transition-state theory on ωB97M-V//r2SCAN+rVV10 predicts that aniline adsorbed on chlorinated monoclinic HfO₂(-111) slab with a terminal Cl density of 2.3 nm⁻² and a bridging Cl density of 6.9 nm⁻² (A = 1.31 nm², P = 10 Pa) (remark: not checked against measurements; includes the strain of a crowded layer) has a base-10 logarithm of the equilibrium fractional coverage of the intact adsorbate at 250 °C, without reactions of -6.8.